First-principles data

* Al4GaP2Sb3 [#44], neutral Ga antisite on the Al site (Ga_Al) (next to 1 P and 3 Sb), 30 atoms per supercell, pure elements as reference: r2SCAN formation energy 0.17 eV
* Ga4CuPt2Ba [#166], neutral Ba vacancy (V_Ba), 32 atoms per supercell, pure elements as reference: r2SCAN formation energy 2.66 eV
* RuTiSr3O7 [#107], neutral O vacancy (V_O) (next to 2 Ru), 48 atoms per supercell, pure elements as reference: PBEsol (remark: doubtful) formation energy 3.56 eV
* TaNb2SiC4 [P3m1], neutral C interstitial, 32-atom cell, from the pure elements: PBEsol formation energy 1.47 eV
* Cr5V3 [#229], neutral Cr vacancy (Vac_Cr) (next to 8 Cr), chromium-rich, 32 atoms/cell: r2SCAN formation energy 4.10 eV
* Co4Ba3Ge4 [#217], neutral Co antisite on the Ge site (Co_Ge), 33 atoms per supercell, pure elements as reference: SOGGA (remark: doubtful: it includes the strain energy of another functional's geometry) formation energy 3.01 eV
* ordered CdS0.2Se0.8 [#82], neutral native Se interstitial (Se_i), 30 atoms per supercell, pure elements as reference: PBEsol formation energy 1.52 eV
* Al2Co3Ir2Ti [#115], neutral Co vacancy (V_Co) (14-fold site), 32 atoms per supercell, pure elements as reference: PBEsol formation energy 0.92 eV